First-principles data

r2SCAN meta-GGA predicts that the (001) surface of Ba2CoO4 in Pnma has a r2SCAN molecular adsorption energy of H₂ of -0.09 eV.
r2SCAN meta-GGA predicts that the (10-1) surface of Ta2SeS2 in P21/m has a r2SCAN molecular adsorption energy of H₂ of -0.22 eV.
r2SCAN meta-GGA gives V₅Te₄(20-1) in C2/m a r2SCAN molecular adsorption energy of H₂ of -0.26 eV.
r2SCAN meta-GGA gives Sc₃GaN₂(10-10) in P6₃/mmc a r2SCAN molecular adsorption energy of H₂ of -0.17 eV.
r2SCAN meta-GGA gives the (010) surface of Sc2TaC3 in Immm a r2SCAN molecular adsorption energy of H₂ of -0.10 eV.
r2SCAN meta-GGA gives LaLuO₂(10-14) in R-3m a r2SCAN molecular adsorption energy of H₂ of -0.12 eV.
r2SCAN meta-GGA predicts that Y₂Zr₂N₃(31-1) in C2/m has a r2SCAN molecular adsorption energy of H₂ of -0.12 eV.
r2SCAN meta-GGA gives Ce₃Al₄Si₆(10-13) in P-3m1 a r2SCAN molecular adsorption energy of H₂ of -0.15 eV.
r2SCAN meta-GGA gives pyrite-type IrO₂(111) a r2SCAN molecular adsorption energy of H₂ of -0.80 eV.
r2SCAN meta-GGA predicts that Ag₃BO₃(10-11) in R32 has a r2SCAN molecular adsorption energy of H₂ of -0.16 eV.
r2SCAN meta-GGA gives ZnHfO₃(01-12) in R-3c a r2SCAN molecular adsorption energy of H₂ of -0.18 eV.
r2SCAN meta-GGA predicts that HgZnS₂(11-20) in R3m has a r2SCAN molecular adsorption energy of H₂ of -0.06 eV.
r2SCAN meta-GGA gives Sc₂TaN₃(010) in Pnma a r2SCAN molecular adsorption energy of H₂ of -0.10 eV.
r2SCAN meta-GGA predicts that the (101) surface of Zn2GeTe4 in I-42m has a r2SCAN molecular adsorption energy of H₂ of -0.06 eV.
r2SCAN meta-GGA predicts that Hf₅MnZn₄(001) in P4/mmm has a r2SCAN molecular adsorption energy of H₂ of -0.19 eV.
r2SCAN meta-GGA gives CdNiAlO₄(11-2) in C2/c a r2SCAN molecular adsorption energy of H₂ of -0.14 eV.